DFT results

HSE06 ΔSCF on r2SCAN+rVV10 geometries run on a-SiO2 functionalized with OH at 4.1 groups/nm², F atom (in BF2; bonded to B; one of 2 alike) of reacted BF3 (split into BF2 (on O) and F (on Si)), surface coverage 0.69 nm⁻² (remark: not checked against measurements; one small patch, and a learned potential made the glass; the surface is metastable, as it has a lower form; other products may be lower) finished: core-level F 1s binding-energy shift (relative to F bonded to B in gaseous BF3) = -1.69 eV
r2SCAN ΔSCF on r2SCAN+rVV10 geometries run on hydroxylated m-HfO2(-111) with terminal and bridging OH coverages of 2.3 and 2.3 nm⁻², F atom (in ClF, which has no bond to the surface; bonded to Cl; accepting an H bond from O) of reacted ClF3 (split into ClF2 (on Hf) and F (on Hf)), surface coverage 0.76 nm⁻² (remark: not checked against measurements; other products may be lower; less sure, as electrons probably drifted into a level that the hole pulls down) finished: core-level F 1s binding-energy shift (relative to F bonded to Cl in gaseous ClF3, the mean over its unlike such atoms) = -2.84 eV, final-state (screening) part of the F 1s shift (relative to F bonded to Cl in gaseous ClF3, the mean over its unlike such atoms) = -1.63 eV
r2SCAN ΔSCF on r2SCAN+rVV10 geometries run on Si(100)-(2×1) with every dimer capped by one NH2 and one H, the NH2 groups aligned on one side of the row, F atom (bonded to Si of the surface; one of 2 alike) of reacted F2 (split into 2 × F (on Si)), surface coverage 0.85 nm⁻² (remark: not checked against measurements; other products may be lower) finished: core-level F 1s binding-energy shift (relative to F bonded to F in gaseous F2) = -6.83 eV, initial-state part of the F 1s shift (relative to F bonded to F in gaseous F2) = -3.79 eV, final-state (screening) part of the F 1s shift (relative to F bonded to F in gaseous F2) = -3.04 eV
r2SCAN ΔSCF on r2SCAN+rVV10 geometries run on hydroxylated (0001) surface of α-Al2O3 with a bridging OH density of 15.3 nm⁻², F atom (in F5W; bonded to W) of the adsorbed product of the step O-H* + WF6 → O-WF5* + HF, surface coverage 0.73 nm⁻² (remark: not checked against measurements; the product may have lower forms; less sure, as electrons probably drifted into a level that the hole pulls down) finished: core-level F 1s binding-energy shift (relative to F bonded to W in gaseous WF6) = -4.46 eV, final-state (screening) part of the F 1s shift (relative to F bonded to W in gaseous WF6) = -0.99 eV